Computed values

According to r2SCAN on HSE06 geometries, an oxygen divacancy (VO–VO) in A-type lanthanum oxide (charge -2, spin 1, on the O site with 6 La at a mean 2.73 Å and the O site with 4 La at a mean 2.39 Å, about Cs symmetry) has a total net spin on lanthanum atoms of 1.36 electrons and a total net spin on oxygen atoms of 0.64 electrons.